Calculated properties

Calculations on C₂₀H₁₈ [C2] with r2SCAN+D3(BJ) yield a minimum first-shell coordination distance d_min of C of 1.082 Å and a distance from C to its farthest first-shell neighbor of 1.508 Å.
With HSE06+D3, we obtain for C₆H₁₀F₆N₂Si [P2/c] a minimum first-shell coordination distance d_min of C of 1.081 Å and a distance from C to its farthest first-shell neighbor of 1.451 Å.
Calculations on C₂N₂O₆S₂ [C2/c] with r2SCAN+D3(BJ) yield a minimum first-shell coordination distance d_min of C of 1.280 Å and a distance from C to its farthest first-shell neighbor of 1.297 Å.
Calculations on C₂₈H₁₄O₆ [P2₁/c] with r2SCAN+D3(BJ) yield a minimum first-shell coordination distance d_min of C of 1.081 Å and a distance from C to its farthest first-shell neighbor of 1.468 Å.
With r2SCAN+D3(BJ), we obtain for C₁₆F₈I₂ [P2₁/c] a minimum first-shell coordination distance d_min of C of 1.219 Å and a distance from C to its farthest first-shell neighbor of 1.415 Å.
With DFT (r2SCAN), we obtain for Ti2V2C3 [C2/m] a minimum first-shell coordination distance d_min of C of 2.004 Å and a distance from C to its farthest first-shell neighbor of 2.181 Å.
With DFT (r2SCAN), we obtain for Pb₄Ge₇C₅ [Pm] a minimum first-shell coordination distance d_min of C of 1.430 Å and a distance from C to its farthest first-shell neighbor of 2.023 Å.
Calculations on C₈H₈BrNSe₂ [P2₁] with r2SCAN+D3(BJ) yield a minimum first-shell coordination distance d_min of C of 1.080 Å and a distance from C to its farthest first-shell neighbor of 1.449 Å.
Calculations on Zr3W3C5 [Cm] with DFT (r2SCAN) yield a minimum first-shell coordination distance d_min of C of 2.046 Å and a distance from C to its farthest first-shell neighbor of 2.362 Å.
Calculations on Sn₃Si₃C₄Ge₂ [Cm] with DFT (r2SCAN) yield a minimum first-shell coordination distance d_min of C of 1.831 Å and a distance from C to its farthest first-shell neighbor of 2.373 Å.
With r2SCAN+D3(BJ), we obtain for C₃H₆N₂S [P2₁/c] a minimum first-shell coordination distance d_min of C of 1.088 Å and a distance from C to its farthest first-shell neighbor of 1.346 Å.
Calculations on C4H4FN3O [P21/c] with HSE06+D3 yield a minimum first-shell coordination distance d_min of C of 1.080 Å and a distance from C to its farthest first-shell neighbor of 1.420 Å.
Calculations on p-chloranil (C₆Cl₄O₂) with r2SCAN+D3(BJ) yield a minimum first-shell coordination distance d_min of C of 1.212 Å and a distance from C to its farthest first-shell neighbor of 1.486 Å.
With HSE06+D3, we obtain for C₆H₆INO [P2₁] a minimum first-shell coordination distance d_min of C of 1.081 Å and a distance from C to its farthest first-shell neighbor of 1.503 Å.
With HSE06+D3, we obtain for CF₂OS [P2₁/c] a minimum first-shell coordination distance d_min of C of 1.188 Å and a distance from C to its farthest first-shell neighbor of 1.188 Å.